Simulation summary

Within rev-vdW-DF2, the reaction CH3CH2CH2N(CH3)CH3* → CH3CHCH2N(CH3)CH3* + H* on Al-terminated Ni2Al3(10-11) is found to have a r(C···H) of the scissile bond in the transition structure of 1.47 Å, a transition-state imaginary-mode wavenumber with immobile slab atoms, sign dropped of 1252 cm-1, a Q_ads^TS (Bader, net) of -0.89 e and a ZPVE correction to the forward barrier height of -0.20 eV.
Within rev-vdW-DF2, the reaction Rh(EtCp)(cod)* → Rh(cyclo[CH2CH2CHCHCH2CHCHCH])(EtCp)* + H* on Rh(211) precovered with 7.9 O per nm² (1.78 nm² cell, cod: 1,5-cyclooctadiene) (remark: the layer rearranges into a higher form than its reference, and a lower one may exist) is found to have a r(C···H) of the scissile bond in the transition structure of 1.68 Å, a transition-state imaginary-mode wavenumber with immobile slab atoms, sign dropped of 796 cm-1, a Q_ads^TS (Bader, net) of 0.50 e and a ZPVE correction to the forward barrier height of -0.22 eV.